Computed values

Mg4Si7O18 in Cccm, (110) surface
functional: r²SCAN
surface energy: 1.24 J/m²

Rb3NbO4 (110) in Pnma
functional: r²SCAN
surface energy: 0.38 J/m²

Sr8Sn7AsO24 (001) in P1
functional: r²SCAN
remark: may be polar
surface energy: 1.20 J/m²

NdCu3Ni4O12 (101) in Immm
functional: r²SCAN
surface energy: 1.26 J/m²